First-principles data

PbCdSn<sub>2</sub>Te<sub>4</sub> (lead cadmium tin telluride) (space group C2/m), (010) surface, 4.4 Å film
functional: rev-vdW-DF2
ionization energy: 4.80 eV

BeHSbSr (space group P3m1), (11-20) surface, 12.6 Å film
functional: MS-PBEl
ionization energy: 4.20 eV

Ag<sub>4</sub>O<sub>5</sub>Te (space group I4/m), (001) surface, 7.8 Å film
functional: r²SCAN
ionization energy: 5.79 eV

BrHIY (space group P6<sub>3</sub>mc), 2D form, 2 layers
functional: HISS
remark: doubtful
ionization energy: 6.88 eV

BaMgS2, (001) film, about 9 Å thick (on the ordered crystal's own axes), with Pb for the outermost Ba
functional: HISS
ionization energy: 5.99 eV

Ga<sub>2</sub>SeSi (space group I-42d), (110) surface, 8.0 Å film
functional: r2SCAN+rVV10
ionization energy: 5.22 eV

Bi<sub>2</sub>Sb<sub>2</sub>Sc<sub>2</sub>Te<sub>9</sub>, 2D form
functional: LDA
ionization energy: 5.41 eV

FrCdP (francium cadmium phosphide) (space group P4/nmm), (100) surface, 6.7 Å film
functional: HSE06
ionization energy: 3.45 eV

Mo3S2Se4, neutral S vacancy (site 1 of 2) in a sheet, 27-atom cell
functional: HSE06
remark: doubtful
ionization energy: 5.39 eV

Cs<sub>2</sub>NiCl<sub>5</sub> (cesium nickel chloride) (space group I4mm), (100) surface, 7.2 Å film
functional: HSE06
ionization energy: 7.40 eV

ZnBr<sub>2</sub> (zinc bromide), neutral Zn vacancy (V<sub>Zn</sub>) in a sheet, 36-atom cell
functional: r²SCAN
ionization energy: 6.74 eV

ordered In<sub>0.4</sub>Al<sub>0.6</sub>N (space group C2), (100) surface, 3.6 Å film
functional: r2SCAN+D3(BJ)
ionization energy: 5.10 eV

SrNiF<sub>4</sub> (strontium nickel fluoride), (010)-oriented film, about 7 Å thick (on the ordered crystal's own axes)
functional: r²SCAN
remark: not the ground state
ionization energy: 6.56 eV

α-Ga<sub>2</sub>O<sub>3</sub>, (0001) surface, 4.5 Å film
functional: r²SCAN
ionization energy: 6.31 eV

Al<sub>2</sub>Ge<sub>2</sub>O<sub>7</sub> (space group C2/c), (001) surface, 4.6 Å film
functional: SCAN
ionization energy: 6.87 eV

BaScAuSe3 (space group P21/m), (010) surface, 6.1 Å film
functional: r²SCAN
ionization energy: 4.63 eV

Zr<sub>5</sub>Te<sub>4</sub> (zirconium telluride) (space group I4/m), (001) surface, 3.8 Å film
functional: r²SCAN
ionization energy: 3.70 eV

BaS<sub>3</sub>Te (space group Pnma), (001) surface, 11.0 Å film
functional: WC
ionization energy: 4.61 eV

NaCaP (sodium calcium phosphide) (space group F-43m), (110) surface, 4.7 Å film
functional: r²SCAN
ionization energy: 3.71 eV

Pb<sub>3</sub>SnO<sub>6</sub> (lead tin oxide) (space group R-3), (11-20) surface, 8.9 Å film
functional: HSEsol
remark: doubtful: the cells may differ in a second way, such as a distortion that only some of them made, so their differences needn't come from the stated change
ionization energy: 6.20 eV

Ga<sub>3</sub>S<sub>2</sub>Se (space group Cm), 2D form, 1 layer
functional: TM
remark: doubtful
ionization energy: 5.98 eV

Cd3Zn2S5 (space group C2), (100) surface, 13.4 Å film
functional: LDA
ionization energy: 6.00 eV

RbScTe<sub>2</sub> (rubidium scandium telluride) (space group R-3m), (11-20) surface, 10.6 Å film
functional: r²SCAN
ionization energy: 4.27 eV

ordered ZrSe<sub>1.5</sub>Te<sub>0.5</sub> (space group C2/m), 2D form, 1 layer
functional: HSE06+D3
ionization energy: 5.51 eV